According to r2SCAN+rVV10, C9H12O3S (P21) has an occupation n_2p per C atom of 2.8, a C 2p-band center vs. VBM (occupied states) of -4.89 eV, an occupation n_1s per H atom of 0.7, a H 1s-band center vs. VBM (occupied states) of -5.32 eV, an occupation n_2p per O atom of 4.6 and an O 2p-band center vs. VBM (occupied states) of -4.07 eV.
According to r2SCAN+U, fenaksite (KNaFeSi4O10) has an avg. Bader vol. (K) of 20.1 Å^3, an avg. Bader vol. (Na) of 9.3 Å^3, an avg. Bader vol. (Fe) of 11.9 Å^3, an avg. Bader vol. (Si) of 2.8 Å^3 and an avg. Bader vol. (O) of 17.6 Å^3.